DFT results

Ge(111) with one H on each top Ge atom, etch step (*Ge)GeH2F + H(g) → *Ge• + GeH3F(g) (H• breaking the last Ge-Ge back bond), 1.25 nm² surface cell by r2SCAN+rVV10 -> Ge-H separation at the saddle point (bond formed in the reaction) 1.98 Å, Ge···Ge separation in the transition state, a bond that is broken 2.47 Å, minimum possible magnitude of the TS imaginary frequency 405 cm⁻¹